Computed values

Ca4H6BrCl (C2/m)
functional: DFT-r2SCAN
remark: without LO-TO splitting
maximum zone-center phonon frequency (no LO-TO splitting): 1159 cm⁻¹

Ba2SrBi2 (P-3m1)
functional: DFT-r2SCAN
CBM effective mass: 0.14 m₀